Simulation summary

## orthorhombic Sb2OS2 (antimony oxysulfide) (#36)
hybrid DFT (HSE06) results
ΔEf: -0.49 eV per atom

## rhombohedral Ag2Al3 (#166), (10-11) surface plane, 7.6 Å thick layer
hybrid DFT (HSE06) results
N(E) within ~0.2 eV of EF: 0.212 states/eV per atom

## Sb2STe2, substitutional Bi impurity at the Te site (Bi_Te) (site 1 of 4) in a sheet, on 1 of 8 sublattice sites
hybrid DFT (HSE06) results
calculated largest energy gap near the Fermi level: 0.817 eV
calculated energy separation between the highest filled and lowest empty states: 0.000 eV

## monoclinic Cu2GeSeS2 (#9)
DFT (LDA) results
remark: doubtful: it includes the strain energy of another functional's geometry
ΔEf: -0.35 eV per atom

## orthorhombic BaFeNiP2 (#44), substitutional K impurity at the Ba site (K_Ba), on 1 of 6 sublattice sites
PBEsol+DMFT results
largest long-lived d-shell local moment in the paramagnetic state: 0.639 μB
max. instantaneous d moment: 1.828 μB

## Sr6AgIn (C2/m), neutral H interstitial, 32-atom cell, from the pure elements
optB88-vdW results
remark: doubtful: it includes the strain energy of another functional's geometry
formation energy: -0.82 eV

## tetragonal BaPtPdIn2 (#129), (100) surface plane, 9.5 Å thick layer
WC results
remark: doubtful: the cells may differ in a second way, such as a distortion that only some of them made, so their differences needn't come from the stated change
N(E) within ~0.2 eV of EF: 0.533 states/eV per atom

## Sc3InAl3N7 (Cm), Pb substituting for Sc (site 3 of 3), 1 in 9
r2SCAN+rVV10 results
remark: doubtful: the cells may differ in a second way, such as a distortion that only some of them made, so their differences needn't come from the stated change
substitutional energy: 8.06 eV

## rhombohedral Ba6PdAu2Ag (#146), neutral Ba vacancy (V_Ba) (site 2 of 2), calculated in a cell of 30 atoms
DFT (PBEsol) results
N(E) within ~0.4 eV of EF: 0.699 states/eV per atom

## tetragonal Pb3SnSe4 (#123), (110) surface plane, 9.1 Å thick layer
MACE-MPA-0 (machine-learned potential) results
surface energy: 0.22 J/m2

## Ga4P3As (Cmc21)
DFT (PBEsol) results
calculated largest energy gap near the Fermi level: 1.068 eV
calculated energy separation between the highest filled and lowest empty states: 1.068 eV
measured: GaP0.75As0.25 (alloy, F-43m): band gap 2.12 eV (300 K, indirect, single-crystal epitaxial film, optical measurement)

## hexagonal Zr6CuGaGe (#174)
DFT (r2SCAN) results
N(E) within ~0.4 eV of EF: 1.071 states/eV per atom
formation energy referenced to the P-62m phases of Zr6CuGa2 and Zr6CuGe2: 1.149 meV per atom

## monoclinic LaZnC (#12)
HSE12s results
N(E) within ~0.4 eV of EF: 0.589 states/eV per atom

## tetragonal Y3ZnAl2 (#123)
HSEsol results
N(E) within ~0.4 eV of EF: 0.409 states/eV per atom

## orthorhombic Ba2SiS4 (barium thiosilicate) (#40), neutral Ba vacancy (V_Ba) (6-fold site), calculated in a cell of 28 atoms
hybrid DFT (HSE06) results
calculated largest energy gap near the Fermi level: 2.957 eV
calculated energy separation between the highest filled and lowest empty states: 1.258 eV
cell spin magnetic moment: 2 μB
maximum local spin moment: 0.314 μB

## K2Cd3SnP4 (Cm), (010) surface, 4.3 Å film
DFT (PBEsol) results
surface energy: 0.50 J/m2

## cubic Ni8N (#225), substitutional Co impurity at the Ni site (Co_Ni) (13-fold site), on 1 of 32 sublattice sites
hybrid DFT (HSE06) results
remark: doubtful: it includes the strain energy of another functional's geometry
substitutional energy: -2.55 eV

## InGaAs2 (P-4m2), (100) surface, 18.7 Å film
DFT (PBEsol) results
surface energy: 0.59 J/m2

## monoclinic TiNb5 (#12), substitutional Hf impurity at the Ti site (Hf_Ti), on 1 of 4 sublattice sites
DFT (r2SCAN) results
N(E) within ~0.4 eV of EF: 1.385 states/eV per atom

## hexagonal Y6MnSn2 (#189)
hybrid DFT (HSE06) results
magnetic moment: 0.02 Bohr magnetons per atom

## tetragonal BaCuSF (barium copper sulfur fluoride) (#129), (100) surface plane, 8.1 Å thick layer
DFT (r2SCAN) results
surface energy: 0.49 J/m2

## monoclinic HfSi2 (hafnium disilicide) (#15), substitutional Sc impurity at the Hf site (Sc_Hf), on 1 of 10 sublattice sites
DFT (r2SCAN) results
N(E) within ~0.4 eV of EF: 0.209 states/eV per atom

## hexagonal ScNiAl (#189), (10-10) surface plane, 5.9 Å thick layer
DFT (r2SCAN) results
calculated band gap: 0.00 eV

## HfGaS (P4/nmm), neutral Hf vacancy, 24-atom cell, from the pure elements
LDA+SOC results
remark: doubtful: it includes the strain energy of another functional's geometry
formation energy: 3.93 eV

## MgZn5SeTe5 (P1), Hg substituting for Zn (site 1 of 5), 1 in 10
hybrid DFT (HSE06) results
calculated largest energy gap near the Fermi level: 1.919 eV
calculated energy separation between the highest filled and lowest empty states: 1.919 eV

## LaGa3 (C2/m), (001) surface, 6.9 Å film
PET-OMAD-S (machine-learned potential) results
surface energy: 0.71 J/m2

## orthorhombic MgHg2Te3 (#36), (100) surface plane, 6.9 Å thick layer
hybrid DFT (HSE06) results
calculated band gap: 2.43 eV

## Au2CuAg5 (I4/mmm)
r2SCAN+SOC results
N(E) within ~0.4 eV of EF: 0.266 states/eV per atom

## monoclinic CdI3 (#5), neutral interstitial Ar atom (Ar_i), calculated in a cell of 32 atoms
DFT (PBEsol) results
calculated largest energy gap near the Fermi level: 1.834 eV
calculated energy separation between the highest filled and lowest empty states: 1.834 eV

## tetragonal Rh5CoAl4 (#123), (110) surface plane, 6.3 Å thick layer
hybrid DFT (HSE06) results
electron work function: 4.65 eV

## TiTaCo3Cu (R3m), neutral Ti vacancy, 24-atom cell
DFT (PBEsol) results
N(E) within ~0.4 eV of EF: 1.290 states/eV per atom
spin polarization near EF: -14.69 %
cell spin magnetic moment: 3.854 μB
maximum local spin moment: 0.678 μB

## Cu7GaAl4 (P-1), (001) surface, 19.0 Å film
HISS results
electron work function: 4.72 eV